r2SCAN predicts that ScFe₂Ir₄Zn [No. 123] has a highest magnetic moment on any atom of 3.49 Bohr magnetons, a μ_0M of 0.92 T, an absolute spin polarisation at the Fermi level of 87 % and a ferromagnetic stabilization energy relative to the lowest competing magnetic order of 140 meV per magnetic atom.
r2SCAN gives Nb₆VGe [No. 200] a highest magnetic moment on any atom of 1.10 Bohr magnetons, a μ_0M of 0.06 T, an absolute spin polarisation at the Fermi level of 22 % and a ferromagnetic stabilization energy relative to the lowest competing magnetic order of 22 meV per magnetic atom.
r2SCAN+U gives CuMgSnVO₆ [No. 2] a highest magnetic moment on any atom of 0.57 Bohr magnetons and a μ_0M of 0.00 T.
r2SCAN+U gives Lu2VO5 [Pnma] a highest magnetic moment on any atom of 0.72 Bohr magnetons, a μ_0M of 0.00 T and a ferromagnetic stabilization energy relative to the lowest competing magnetic order of -3 meV per magnetic atom.